CHGNet 0.3.0+D3(BJ) (machine-learned potential) gives ordered Sc₀.₅Al₀.₅N in R3̄m, No. 166 (+2% biaxial (0001) strain at constant perpendicular cell length) an energy relative to the unstrained cell of 9.816 meV/atom and a mean in-plane stress, positive in tension of 7.878 GPa.